{"formula": "L12 Al3Sc(111)/L12 Al3Sc(111) interface with 8.1 × 10¹⁴ Si atoms/cm²", "case": "listed from the bottom up, close-packed rows parallel, the two leads twinned", "xc": "r²SCAN", "remark": "an idealized interface", "Bader charge per area on the Si (positive = electron loss) [e/nm²]": -12.5}